Simulation summary

formula  space group  functional  result
Au3 Mg4 Pt1 Sb4  P-43m  PET-OMAD-S (machine-learned potential)  G_Hill 31.23 GPa; Young's modulus (Voigt–Reuss–Hill average) 82.84 GPa; highest phonon frequency at q = 0 for the cell used in the calculation 234.6 cm-1; mixing enthalpy with respect to F-43m MgPtSb and F-43m MgAuSb -14.45 meV/atom; VRH Poisson's ratio 0.326; longitudinal wave speed c_L in a polycrystal 3.736 km s⁻¹
Nb1 O6 Pb2 Ti1  P4/mmm  PET-OMat-S (machine-learned potential)  G_Hill 74.85 GPa; Young's modulus (Voigt–Reuss–Hill average) 196.2 GPa; elastic tensor component C11 301.2 GPa; elastic tensor component C12 109.6 GPa; elastic tensor component C13 110.2 GPa; elastic tensor component C33 292.3 GPa
xenotime YPO4  I41/amd  DFT (PBEsol)  G_Hill 63.94 GPa; Young's modulus (Voigt–Reuss–Hill average) 167.5 GPa; elastic tensor component C11 271.4 GPa; elastic tensor component C12 31.39 GPa; elastic tensor component C13 97.74 GPa; elastic tensor component C33 364.2 GPa
CsAlBiH  P3m1  PET-MAD-S 1.6 (machine-learned potential)  G_Hill 15.63 GPa; Young's modulus (Voigt–Reuss–Hill average) 38.69 GPa; elastic tensor component C11 59.85 GPa; elastic tensor component C12 16.07 GPa; elastic tensor component C13 11.86 GPa; elastic tensor component C33 32.76 GPa
LuVS4  C2/c  SevenNet-0 (machine-learned potential)  G_Hill 21.02 GPa; Young's modulus (Voigt–Reuss–Hill average) 57.52 GPa; VRH Poisson's ratio 0.368; longitudinal wave speed c_L in a polycrystal 4.465 km s⁻¹; v_t (polycrystal) 2.042 km s⁻¹; θ_D from elastic constants 254.8 K
Al1 As3 Ga3 Sb1  Pm  PET-OMat-S (machine-learned potential)  G_Hill 34.93 GPa; Young's modulus (Voigt–Reuss–Hill average) 86.34 GPa; highest phonon frequency at q = 0 for the cell used in the calculation 321.2 cm-1; mixing enthalpy with respect to Pm Ga3AlAs4 and Pm Ga3AlSb4 12.85 meV/atom; VRH Poisson's ratio 0.236; Vickers hardness (empirical model) 5.274 GPa
K2 Ni2 S4 Sr1  C2/m  MACE-MPA-0 (machine-learned potential)  G_Hill 11.66 GPa; Young's modulus (Voigt–Reuss–Hill average) 27.88 GPa; highest phonon frequency at q = 0 for the cell used in the calculation 256.4 cm-1; VRH Poisson's ratio 0.195; longitudinal wave speed c_L in a polycrystal 3.190 km s⁻¹; v_t (polycrystal) 1.963 km s⁻¹
Fe2Rh4SnPb  Cmmm  PET-OMat-S (machine-learned potential)  G_Hill 55.95 GPa; Young's modulus (Voigt–Reuss–Hill average) 149.5 GPa; highest phonon frequency at q = 0 for the cell used in the calculation 211.5 cm-1; mixing enthalpy with respect to I4/mmm FeRh2Sn and I4/mmm FeRh2Pb 0.963 meV/atom; VRH Poisson's ratio 0.336; longitudinal wave speed c_L in a polycrystal 4.486 km s⁻¹